Formula & Space group & Method & Density [g/cm³] & Energy above competing phases [meV/atom] & Cohesive energy [eV/atom] & States at Fermi level [per eV per atom] \\
\hline
tetragonal osmium iridium aluminum germanide (OsIr₂Al₂Ge₅) & #139 & DFT-r2SCAN & 9.94 & 127 & 5.19 & 0.29 \\